Within r²SCAN+rVV10, Cr adatom on free-standing graphene with a F-passivated six-atom pore (one ring missing), one F on each of the 6 rim atoms (where it lands) (remark: this method missed its lab check) is found to have a distance from the sheet's mid-plane of 1.84 Å.
one Ir atom on free-standing monolayer 1H-MoTe2 with two Te vacancies, one in each face and as close as they can be (at the transition state for passing through) was studied in r²SCAN+rVV10, where its distance from the sheet's mid-plane equals 0.00 Å, its Bader charge of Ir equals -0.74 e, its Hirshfeld moment of Ir equals 0.10 μB, its net spin moment equals 1 μB, its shortest Ir-Mo distance equals 2.39 Å and its deformation energy of the sheet equals 2.41 eV.
Within r²SCAN+rVV10, single Au atom on free-standing monolayer 1H-MoSe2 with a V_MoSe6 vacancy complex (one Mo and its six Se neighbours missing) (where it lands) (remark: this method missed its lab check) is found to have a distance from the sheet's mid-plane of 0.00 Å.
Within r²SCAN+rVV10, Re on free-standing 1L h-BN with a V_B whose 3 under-coordinated rim atoms are replaced by O (at the transition state for passing through) (remark: the top is a crossing of two electronic states) is found to have a distance from the sheet's mid-plane of 1.11 Å, a Bader charge of Re of 0.69 e, a Hirshfeld moment of Re of 2.47 μB, a net spin moment of 3 μB, a shortest Re-O distance of 2.02 Å and a shortest Re-B distance of 2.11 Å.
a single Pb adatom on suspended graphene with a tetravacancy made by removing one C atom and its three neighbours, each of its 6 edge atoms terminated by one H (where it lands) was studied in r²SCAN+rVV10 (remark: this method missed its lab check), where its distance from the sheet's mid-plane equals 1.78 Å.
single Re atom on free-standing ML 1H-WSe2 with one empty Se column (at its deepest site) was studied in r²SCAN+rVV10, where its distance from the sheet's mid-plane equals 1.31 Å, its Bader charge of Re equals -0.28 e, its Hirshfeld moment of Re equals 0.47 μB, its net spin moment equals 1 μB, its shortest Re-W distance equals 2.38 Å and its shortest Re-Se distance equals 2.78 Å.
Within r²SCAN+rVV10, W single atom on pristine 1T-phase PtSe2 monolayer, free-standing (at the transition state for passing through) is found to have a distance from the sheet's mid-plane of 0.46 Å, a Bader charge of W of 1.39 e, a shortest W-Se distance of 2.37 Å, a shortest W-Pt distance of 2.58 Å and a deformation energy of the sheet of 5.72 eV.
Within r²SCAN+rVV10, single tantalum adatom on suspended monolayer GaSe without defects (where it lands) (remark: this method missed its lab check) is found to have a distance from the sheet's mid-plane of 4.20 Å.